At the AMSET without the carriers' screening of phonons (r²SCAN's bands fitted to HSE06's, with spin-orbit coupling) level, tetragonal BeGeP2 [I-42d] shows a hole mobility at 600 K (AMSET) of 142 cm²/Vs, a maximum p-type power factor at 600 K from AMSET of 61.7 μW/(cm K²), an AMSET-predicted Seebeck coefficient α at nh = 10¹⁹ cm⁻³ and T = 600 K of 423 μV/K, a maximum p-type thermoelectric figure of merit at 600 K (assumed κL) of 1.51, an AMSET-calculated p-type mobility at 600 K along the axis with the second-highest mobility of 144 cm²/Vs and an inverse hole lifetime due to polar phonons in the impurity-free crystal at 600 K of 23.7 per ps.

At the Boltzmann equation in r²SCAN+U level, tetragonal CrTiSbO6 [P42nm] shows a relative contribution of phonon coherences to the lattice thermal conductivity at 300 K (BTE, r2SCAN+U) of 2.11 % and a mean fractional phonon linewidth ⟨Γ/ω⟩ at T = 300 K from r²SCAN+U of 1.0 %.